First-principles data

[transition-state theory on optB88-vdW//r2SCAN+rVV10] amorphous SiO2 with 4.1 OH/nm², reaction [C2H3O2]* + MoCl5 → Cl* + [C2H3O2]MoCl4 at a full inhibitor layer of acetic acid (bound by AcOH + OH* → C2H3O2* + H2O; 3.4 per nm²), less one molecule per cell,, 1.45 nm² slab cell, gas phase at 10 Pa (remark: not checked against measurements; an unconfirmed saddle; one patch of a glass that a learned potential made; the slab has a lower form; with estimated vibrations): common logarithm of the net per-site reaction rate in s⁻¹ at 250 °C, competition from other reactions ignored = -4.6, common logarithm of the net per-site reaction rate in s⁻¹ at 400 °C, competition from other reactions ignored = -3.7, common logarithm of the net per-site reaction rate in s⁻¹ at 550 °C, competition from other reactions ignored = -3.2
[DFT-HSE06] wurtzite GaN co-doped with Zn (8.33% of cation sites) and Nb (4.17% of cation sites), fully relaxed, single Ga42Zn4Nb2N48 SQS, single domain (remark: not checked against measurements): second-order elastic constant C11 = 342 GPa, second-order elastic constant C12 = 131 GPa, second-order elastic constant C13 = 101 GPa, second-order elastic constant C33 = 365 GPa, second-order elastic constant C44 = 92 GPa
[harmonic transition-state theory on r2SCAN+rVV10//rev-vdW-DF2] HfN(100) surface step HCN(a) → CH(a) + N(a) (Hf/N-terminated face) (remark: the same calculation in rev-vdW-DF2 missed its lab check on barriers; the program warned about an electronic state; a much lower path may exist): log10 of the forward rate constant in s⁻¹ at 200 °C = -13.7, log10 of the forward rate constant in s⁻¹ at 300 °C = -9.1, log10 of the forward rate constant in s⁻¹ at 400 °C = -5.9, log10 of the reverse rate constant in s⁻¹ at 300 °C, per site at unit coverages = 6.0, log10 of the fraction of gas-phase collisions with the surface that lead to reaction at 300 °C = -6.7
[HSE06 on r2SCAN geometries] amorphous-phase InGaZnO4, In atom (bonded to 4 O and 1 H; to 5 O without the defect; 2.00 Å from the defect) at an O vacancy holding one H (charge +1; as H on metal; the missing O was bonded to 2 In and 1 Zn; nearest metals In at 2.0 Å, In at 2.2 Å, Zn at 2.6 Å, Ga at 3.4 Å and Ga at 3.6 Å) (remark: such values missed their lab check, which had only other elements; a learned potential made the glass; includes a lasting rearrangement of the glass): ¹¹⁵In quadrupole coupling C_Q (eQV_zz/h) = -166 MHz
[RPBE] OsSi (space group Pm-3m, #221), chlorine displaced off-center from the osmium lattice site (remark: not checked against measurements): ΔEf relative to the most stable Cl site (Os-rich limit set by E_f = 0 for a native defect) = 2.02 eV, ΔEf relative to the most stable Cl site (Si-rich limit set by E_f = 0 for a native defect) = 0.00 eV, defect formation energy relative to the lowest-energy Cl site, with chemical potentials halfway between their extremes = 0.14 eV
[CCSD(T)//ωB97X-D3(BJ)] gas-phase ligand exchange between AlF3 and SiH2Cl2 to form AlHF2 and SiHCl2F (remark: not checked against measurements): activation enthalpy ΔH‡ at 298 K for the singlet pathway from isolated reactants = 36.2 kJ/mol
[DFT-r2SCAN] monoclinic HfO2 (space group P21/c), interstitial F next to interstitial H, net spin 1 μB at charge -1 and 0 μB at charge -2, in a metastable form at charge -1 (remark: one charge is never the lowest (negative U); the pair isn't bound at some charges; such energies were too low in their lab check): photon energy of vertical emission on electron capture at charge -1, if radiative = 0.52 eV, optical ionization energy (vertical) for electron detrapping from charge -2 = 3.97 eV
[optB88-vdW//rev-vdW-DF2] adsorbed SiCl2 on the Si-terminated (011) surface of MnP-type RhSi (axis convention b < a < c) (remark: the same calculation in rev-vdW-DF2 missed its lab check): energy of adsorption (negative = exothermic) = -2.66 eV, formation energy w.r.t. HCl(g) + SiH4(g) + H2(g) = -2.91 eV
[ωB97M-V//PBE0-D3(BJ)] gas-phase reaction BH2(NCO) → BH2 + NCO (remark: not checked against measurements): DH_298 (bond dissociation enthalpy) = 579.5 kJ/mol, reaction Gibbs free energy at 298 K and 1 bar = 536 kJ/mol, reaction Gibbs free energy at 500 K and 1 bar = 506 kJ/mol, reaction Gibbs free energy at 700 K and 1 bar = 475 kJ/mol
[r2SCAN ΔSCF on r2SCAN+rVV10 geometries] bare Si(100) slab with p(2×2) dimer buckling, C atom (bonded to 3 C) of intact adsorbed Pt(MeCp)Me3, surface coverage 0.85 nm⁻² (remark: not checked against measurements; partly dissociated, with a bond stretched by over 18%; at best metastable, as a reacted form is lower): initial-state part of the C 1s shift (relative to C bonded to 3 C and Pt in gaseous Pt(MeCp)Me3) = 0.29 eV
[DFT (LDA)] Y-doped polar orthorhombic HfO2 (Pca2₁) with Y on 6.25% of cation sites and charge-compensating vacancies on 1.56% of O sites, stress-free, Hf30Y2O63 SQS supercell, one configuration: a-axis lattice parameter = 5.194 angstrom, b-axis lattice constant = 4.993 angstrom, lattice constant c = 5.026 angstrom
[HSE06 on r2SCAN geometries] a-InGaZnO (In:Ga:Zn = 4:2:3), O atom (bonded to 2 In and 1 Zn at 1.92 to 2.16 Å), quenched sample no. 6, free of defects (remark: such values missed their lab check; a learned potential made the glass): ¹⁷O quadrupolar coupling constant C_Q = 5.30 MHz